AuAlGeSe4 [Pccm] was studied in HSE06, where its calculated band gap equals 1.71 eV. Within r2SCAN, ScSn [No. 141] is found to have a width of the hyperbolic range of photon energy of 0.00 eV, a chroma C* of 4, a lightness L* of 74, a redness a* of 0.00, a yellowness b* of 4 and a least plasma energy over polarisations of 1.82 eV. La2Pd2O5 [No. 84] was studied in r2SCAN, where its energy of formation equals -2.40 eV per atom. Within r2SCAN, ReB2-type RuB2 [No. 194] is found to have an energy of formation of -0.29 eV per atom. Within r2SCAN+rVV10, CrSI [P42/mmc] is found to have a density of 4.84 g/cm³, an energy above competing phases of 45 meV/atom and a cohesive energy of 3.59 eV/atom. CsAl(SeO4)2 [No. 147] was studied in r2SCAN, where its net moment equals 0.00 μB per atom. Within r2SCAN, BaGaSnH [No. 156] is found to have a density of 5.59 g/cm³, an energy above competing phases of -16 meV/atom and a cohesive energy of 3.24 eV/atom. YCu2Si2 [No. 139] was studied in r2SCAN, where its phonon-limited resistivity at 300 K along the best direction in r2SCAN equals 9.28 μΩ cm, its ratio of the highest to the lowest resistivity by direction in r2SCAN equals 1.07, its phonon-limited resistivity at 77 K by Ziman's formula in r2SCAN equals 1.22 μΩ cm, its rise of the phonon-limited resistivity with temperature at 300 K in r2SCAN equals 0.39 % per K, its Drude lifetime of the electrons at 300 K in r2SCAN equals 19.4 fs and its plasma energy in r2SCAN equals 5.10 eV.